PBE0-D3(BJ) on r2SCAN+rVV10 geometries run on amorphous Si40O40N18C10H14 cell representing SiOCN with 11 at.% H, reaction Si-C + HBr → Si-Br + H-C of one molecule with one Si-C bond, at one 1.84 Å bond picked as typical, with the attacked Si bonded to 1 O and 3 C, and the leaving C to 2 H and 2 Si at angles of 105°, 109° and 114° to the bond (remark: the glass is a bond-switching model; the highest of 2 saddles; a higher saddle may lie on the way) finished: computed supercell bandgap at the Γ point in the transition state = 2.98 eV
r2SCAN+rVV10 run on Si22C22O33H66 model of organosilicate glass (SiCOH) with a methyl-to-silicon ratio of 1, reaction Si-CH3 + CH3OH → Si-OCH3 + CH4 of one molecule with one Si-CH3 bond, at one 1.85 Å bond picked for a low transition state, with the attacked Si bonded to 2 O and 2 C, and the leaving C to 3 H and 1 Si at angles of 111°, 111° and 112° to the bond (remark: the glass is a bond-switching model) finished: computed Eg (Γ point, unreacted cell without the molecule) = 5.89 eV, computed Γ-point electronic gap of the cell in the initial state (molecule in place, not yet reacted) = 5.36 eV, computed supercell bandgap at the Γ point in the transition state = 4.83 eV, computed Γ-point electronic gap of the cell in the reaction's final state = 5.91 eV
PBE0-D3(BJ) on r2SCAN+rVV10 geometries run on amorphous SnO2, reaction Sn-O + NH3 → Sn-NH2 + H-O of one molecule with one Sn-O bond, at one 2.01 Å bond picked for a low transition state, with the attacked Sn bonded to 6 O, and the leaving O to 3 Sn at angles of 132° and 138° to the bond (remark: a learned potential made the glass; the attacked bond doesn't fully break) finished: computed supercell bandgap at the Γ point in the transition state = 3.06 eV, computed Γ-point electronic gap of the cell in the reaction's final state = 3.10 eV
PBE0-D3(BJ) on r2SCAN+rVV10 geometries run on amorphous-phase AlN, reaction Al-N + CH3OH → Al-OCH3 + H-N of one molecule with one Al-N bond, at one 1.9 Å bond picked for a low transition state, with the attacked Al bonded to 4 N, and the leaving N to 5 Al at angles of 85°, 96°, 104° and 133° to the bond (remark: a learned potential made the glass) finished: computed Eg (Γ point, unreacted cell without the molecule) = 4.14 eV, computed Γ-point electronic gap of the cell in the initial state (molecule in place, not yet reacted) = 4.27 eV
PBE0-D3(BJ) on r2SCAN+rVV10 geometries run on amorphous Si28B24N54C8H10 cell representing SiBCN with 8 at.% H, reaction B-N + HBr → B-Br + H-N of one molecule with one B-N bond, at one 1.45 Å bond picked for a low transition state, with the attacked B bonded to 3 N, and the leaving N to 1 H and 2 B at angles of 104° and 118° to the bond (remark: the glass is a bond-switching model; this glass's gap and easiest reactions may be those of defects; the molecule splits at another bond first; the attacked bond doesn't fully break) finished: computed Γ-point electronic gap of the cell in the reaction's final state = 4.12 eV
PBE0-D3(BJ) on r2SCAN+rVV10 geometries run on bond-switch-generated a-SiO2 of normal density, reaction Si-O + HBr → Si-Br + H-O of one molecule with one Si-O bond, at one 1.64 Å bond picked for a low transition state, with the attacked Si bonded to 4 O, and the leaving O to 2 Si at an angle of 113° to the bond (remark: the glass is a bond-switching model) finished: computed Eg (Γ point, unreacted cell without the molecule) = 8.31 eV, computed Γ-point electronic gap of the cell in the initial state (molecule in place, not yet reacted) = 7.09 eV, computed Γ-point electronic gap of the cell in the reaction's final state = 7.61 eV
PBE0-D3(BJ) on r2SCAN+rVV10 geometries run on amorphous-phase Hf2Si2O5N2, reaction Si-N + HCl → Si-Cl + H-N of one molecule with one Si-N bond, at one 1.75 Å bond picked for a low transition state, with the attacked Si bonded to 2 O and 2 N, and the leaving N to 3 Si at angles of 110° and 120° to the bond (remark: a learned potential made the glass) finished: computed Eg (Γ point, unreacted cell without the molecule) = 4.96 eV, computed Γ-point electronic gap of the cell in the initial state (molecule in place, not yet reacted) = 4.98 eV
PBE0-D3(BJ) on r2SCAN+rVV10 geometries run on amorphous-phase InGaZnO4, reaction In-O + H2S → In-SH + H-O of one molecule with one In-O bond, at one 2.19 Å bond picked as typical, with the attacked In bonded to 6 O, and the leaving O to 4 In at angles of 108°, 112° and 139° to the bond (remark: a learned potential made the glass; the attacked bond doesn't fully break) finished: computed supercell bandgap at the Γ point in the transition state = 2.89 eV, computed Γ-point electronic gap of the cell in the reaction's final state = 2.75 eV